Simulation summary

According to r2SCAN, a Ga atom (bonded to 4 O; 3.36 Å from the defect) at interstitial H (charge -1; as a hydroxyl; nearest metals Zn at 2.5 Å, In at 2.7 Å, Ga at 2.9 Å, In at 3.0 Å and In at 3.0 Å) in a-InGaZnO4 model prepared by cooling at 270 K/ps (remark: not checked against measurements; a learned potential made the glass; it may ionize in a larger cell; metals trap two of the electrons, and in HSE06 such forms are almost never as stable as charge +1; without the cell's charged background, about 0.2 eV higher per unit of positive charge; with the core hole its sign may differ) has an initial-state Ga 1s binding-energy shift (relative to its element's mean in the defect-free film) of 0.04 eV and an initial-state Ga 1s binding-energy shift (relative to the same atom without the defect) of 0.12 eV.